DFT results

Crystal & System & Theory & Remark & Result \\
\hline
polar orthorhombic (Pca21) HfO2 with Be on 3.12% of the cation sites and compensating vacancies on 1.56% of the O sites & (111) film at -2% biaxial strain, one quasi-random Hf31BeO63 cell, uniform polarization reversal through the tetragonal structure & PBEsol & not checked against measurements; the tetragonal structure is distorted & energy barrier to polarisation reversal, ΔE_b 47.5 meV per formula unit; energy of the switched state referenced to the as-built state, dopants staying on the same sites -3.5 meV per formula unit; c-axis spontaneous polarization, half the polarization change on switching 53.9 μC cm⁻² \\
CH3CH2OH(ads) → CH3CH2O(ads) + H(ads) on Ir(111) at a CH2CHCH2 precoverage of 2.9 nm⁻² & lateral cell area: 1.03 nm² & harmonic transition-state theory on rev-vdW-DF2 & this method missed its lab check on clean surfaces' barriers; any barrier to entering the layer is left out & log10 of the reactive sticking coefficient at 300 °C, neglecting site blocking by the layer -3.7 \\
dissociation step *CH3CH → *CH3 + *CH on the (100) facet of Rh & - & RPBE//rev-vdW-DF2 & - & transition-state energy relative to the adsorbed reactant 1.02 eV \\
aluminium nitride & gallium-for-aluminum substitution paired with a missing aluminum atom, charge -2, spin 1/2, about Cs symmetry, nucleus: Al with 4 N at 1.88 to 1.90 Å, 4.6 Å from the atom with the most spin, mean of 2 alike & HSE06 & the isotropic part lacks core polarization & ²⁷Al principal hyperfine constant A_ii (smallest in magnitude) 0.05 MHz; intermediate-magnitude principal value of the ²⁷Al hyperfine tensor 0.07 MHz; largest-magnitude principal component of A(²⁷Al) 3.25 MHz \\
a free-standing (100) film of 6 cation layers cut from antipolar orthorhombic (Pbca) ZrO2 & indexed on a 10.1 × 5.3 × 5.1 Å cell, with 1 HCl taken up on each face per 27 Å² cell & PBEsol on r2SCAN+rVV10 geometries & not checked against measurements; the bare film is only metastable & adsorption energy per HCl relative to the bare film (negative if favorable) -1.890 eV \\
non-crystalline In-Ga oxide of metal composition In:Ga = 1:5 & O atom (bonded to 3 Ga; 2.92 Å from the defect) at an O vacancy holding one H (charge +1; as H on metal; the missing O was bonded to 1 In and 2 Ga; nearest metals Ga at 1.6 Å, In at 2.3 Å, Ga at 2.7 Å, Ga at 2.9 Å and Ga at 3.2 Å) & r²SCAN & not checked against measurements; a learned potential made the glass; includes a lasting rearrangement of the glass; without the cell's charged background, about 0.2 eV higher per unit of positive charge; with the core hole its sign may differ & initial-state oxygen 1s core-electron binding energy minus its mean value in the film without defects 0.66 eV; initial-state O 1s core-level binding energy shift relative to the same atom in the defect-free structure 0.61 eV \\
first transition state in the aqueous cleavage of the Ge-Ge bond of Ge(GeH3)(OH)2-GeH3 (a cluster model of germanium) by HF & 6 further explicit waters, etchant at 1 mol/L, associative path; at this point: Ge-F forms & ωB97M-V/SMD//B3LYP-D4 & - & Ge-Ge Wiberg bond order (bond to the leaving group) 0.94; IAO charge on the central Ge atom 0.91 e; IAO charge on the leaving Ge 0.28 e; Wiberg bond order of the Ge–F bond being formed 0.12 \\
gas-phase reaction Ru(acac)2(CO)2 + C6H5OH → Ru(OC6H5)(acac)(CO)2 + Hacac & second reactant: a molecular model of a phenolic hydroxyl; surface modeled: an oxidised carbon mask, or a resist; Hacac: acetylacetone (enol), acac: acetylacetonate & transition-state theory with Eckart tunneling on PBE0-D3(BJ)//ωB97X-D3(BJ) & not checked against measurements; in ωB97M-V at 300 °C it's limited by the products' separation, so only an upper bound; the new group bends back onto the metal, which a surface may not allow & log10 of the high-pressure-limit rate constant (cm³ molecule⁻¹ s⁻¹) at 100 °C -23.9; log10 of the high-pressure-limit rate constant (cm³ molecule⁻¹ s⁻¹) at 200 °C -20.7; log10 of the high-pressure-limit rate constant (cm³ molecule⁻¹ s⁻¹) at 300 °C -18.6; log10 of the high-pressure-limit rate constant (cm³ molecule⁻¹ s⁻¹) at 400 °C -17.3 \\